Simulation summary

When the formation of H$_{2}$SO$_{4}$ and GeH(GeH$_{3}$)$_{2}$(OGeH$_{3}$) from S(O)$_{2}$(OH)(OOH) and GeH(GeH$_{3}$)$_{3}$ in aqueous solution (1 M undissociated species in pure water, implicit solvent only) is calculated with ωB97M-V/C-PCM//B3LYP-D4 (remark: checked against only a few measurements), the ΔG of reaction (25 °C) is -349.6 kJ mol⁻¹. We ran PBE0-D3(BJ)/SMD//B3LYP-D4 on the formation of H$_{2}$SO$_{4}$ and Si(OH)$_{4}$ from S(O)$_{2}$(OH)(OOH) and SiH(OH)$_{3}$ in aqueous solution (1 M undissociated species in pure water, implicit solvent only) (remark: checked against only a few measurements) and found that its ΔG of reaction (25 °C) is -462.2 kJ mol⁻¹. When the aqueous reaction H3PO4 + Zr(OH)3(OZrF2(OH)) → ZrF2(OH)(OP(O)(OH)2) + Zr(OH)4 (undissociated molecules at 1 mol/L in pure water, no explicit solvent) is calculated with DLPNO-CCSD(T)/CBS//B3LYP-D4 plus ωB97M-V/SMD solvation (remark: checked against only a few measurements), the ΔG of reaction (25 °C) is -6.4 kJ mol⁻¹. We ran ωB97M-V/C-PCM//B3LYP-D4 on the formation of GeH(OH)(GeH$_{3}$)(ONH$_{2}$) and GeH$_{4}$ from NH$_{2}$OH and GeH(OH)(GeH$_{3}$)$_{2}$ in aqueous solution (1 M undissociated species in pure water, implicit solvent only) (remark: checked against only a few measurements) and found that its ΔG of reaction (25 °C) is -9.8 kJ mol⁻¹. When the formation of AsH$_{3}$ and AlBr(OH)$_{2}$(H$_{2}$O) from HBr and Al(OH)$_{2}$(AsH$_{2}$)(H$_{2}$O) in aqueous solution (1 M undissociated species in pure water, implicit solvent only) is calculated with ωB97M-V/C-PCM//B3LYP-D4 (remark: checked against only a few measurements), the ΔG of reaction (25 °C) is -118.0 kJ mol⁻¹. When the formation of H$_{2}$SO$_{4}$ and Si(OH)(GeH$_{3}$)$_{3}$ from S(O)$_{2}$(OH)(OOH) and SiH(GeH$_{3}$)$_{3}$ in aqueous solution (1 M undissociated species in pure water, implicit solvent only) is calculated with LC-ωPBE-D3(BJ)/SMD//B3LYP-D4 (remark: checked against only a few measurements), the ΔG of reaction (25 °C) is -422.7 kJ mol⁻¹. When the aqueous reaction SiHF3 + HOCl → HCl + SiF3(OH) (undissociated molecules at 1 mol/L in pure water, no explicit solvent) is calculated with DLPNO-CCSD(T)/CBS//B3LYP-D4 plus ωB97M-V/SMD solvation (remark: checked against only a few measurements), the ΔG of reaction (25 °C) is -365.2 kJ mol⁻¹. We ran DLPNO-CCSD(T)/CBS//B3LYP-D4 plus ωB97M-V/SMD solvation on the formation of H$_{2}$SO$_{4}$ and Si(OH)(GeH$_{3}$)$_{2}$(OGeH$_{3}$) from S(O)$_{2}$(OH)(OOH) and Si(OH)(GeH$_{3}$)$_{3}$ in aqueous solution (1 M undissociated species in pure water, implicit solvent only) (remark: checked against only a few measurements) and found that its ΔG of reaction (25 °C) is -471.4 kJ mol⁻¹. We ran LC-ωPBE-D3(BJ)/SMD//B3LYP-D4 on the aqueous reaction H7FO6Si5 (SMILES F[Si]12O[SiH2]O[SiH](O[SiH2]O1)O[SiH2]O2) + H3PO4 → H10FO10PSi5 (SMILES O=P(O)(O)O[Si]1(F)O[SiH2]O[SiH](O[SiH2]O)O[SiH2]O1) (1 M undissociated species in pure water, implicit solvent only) (remark: checked against only a few measurements) and found that its ΔG of reaction (25 °C) is 13.5 kJ mol⁻¹. When the aqueous reaction HF + H16GeO2Si9 (SMILES O[Si]1(O)[SiH]2[SiH2][SiH]3[SiH2][SiH]([SiH2]2)[SiH2][GeH]1[SiH2]3) → H17FGeO2Si9 (SMILES O[Si](O)(F)[SiH]1[SiH2][SiH]2[SiH2][GeH2][SiH2][SiH]([SiH2]2)[SiH2]1) (undissociated molecules at 1 mol/L in pure water, no explicit solvent) is calculated with PBE0-D3(BJ)/SMD//B3LYP-D4 (remark: checked against only a few measurements; the continuum hydrates HF too weakly), the ΔG of reaction (25 °C) is -77.3 kJ mol⁻¹. When the aqueous reaction H3PO4 + In(OH)2(NHInF2(H2O))(H2O) → P(O)(OH)2(OInF2(H2O)) + In(OH)2(NH2)(H2O) (1 M undissociated species in pure water, implicit solvent only) is calculated with ωB97M-V/SMD//B3LYP-D4 (remark: checked against only a few measurements), the ΔG of reaction (25 °C) is -24.7 kJ mol⁻¹ and the ΔE$_{rxn}$ (electronic) is -22.0 kJ mol⁻¹. We ran r2SCAN-D4/SMD//B3LYP-D4 on the formation of HCl and Ge(OH)$_{3}$(OGeH$_{3}$) from HOCl and Ge(OH)$_{3}$(GeH$_{3}$) in aqueous solution (1 M undissociated species in pure water, implicit solvent only) (remark: checked against only a few measurements) and found that its ΔG of reaction (25 °C) is -277.0 kJ mol⁻¹. We ran r2SCAN-D4/SMD//B3LYP-D4 on the formation of CH$_{3}$COOH and Si(OH)(OCH$_{3}$)(OSiH$_{3}$)$_{2}$ from CH$_{3}$C(O)OOH and Si(OH)(CH$_{3}$)(OSiH$_{3}$)$_{2}$ in aqueous solution (1 M undissociated species in pure water, implicit solvent only) (remark: checked against only a few measurements) and found that its ΔG of reaction (25 °C) is -312.6 kJ mol⁻¹. When the formation of SeH(GeH$_{3}$) and GeH$_{2}$Br(OH) from HBr and Se(GeH$_{3}$)(GeH$_{2}$OH) in aqueous solution (1 M undissociated species in pure water, implicit solvent only) is calculated with DLPNO-CCSD(T)/CBS//B3LYP-D4 plus ωB97M-V/SMD solvation (remark: checked against only a few measurements), the ΔG of reaction (25 °C) is -27.3 kJ mol⁻¹. When the formation of H$_{2}$O and Cd(OH)(OSeH)(H$_{2}$O)$_{2}$ from H$_{2}$O$_{2}$ and Cd(OH)(SeH)(H$_{2}$O)$_{2}$ in aqueous solution (1 M undissociated species in pure water, implicit solvent only) is calculated with ωB97M-V/SMD//B3LYP-D4 (remark: checked against only a few measurements), the ΔG of reaction (25 °C) is -124.0 kJ mol⁻¹ and the ΔE$_{rxn}$ (electronic) is -141.0 kJ mol⁻¹.